Simulation summary

a-InGaZnO$_4$ at a low density of 5.53 g/cm³, Ga atom (with a share of the trapped electrons; neighbours O at 1.87, 1.91 and 1.96 Å; nearest metal Zn at 2.61 Å; 1.46 Å from the defect) at an O vacancy (charge 0; the missing O was bonded to 1 In, 1 Ga and 1 Zn; nearest metals Ga at 1.5 Å, Zn at 1.7 Å, In at 2.1 Å, Ga at 2.8 Å and Ga at 3.3 Å) by HSE06 ΔSCF on r2SCAN geometries (remark: not checked against measurements; a learned potential made the glass) => gallium 2p core-level binding energy minus its mean value in the film without defects -0.06 eV